[GGA-PBEsol] chalcopyrite CuGaSe2 (I-42d), Zr substituting for Cu, 1 in 8 (remark: doubtful: the moment doesn't fit the electron count, so bands are partly filled on this k-mesh): net spin moment of the cell = 1.22 μB, largest spin moment on one atom = 0.403 μB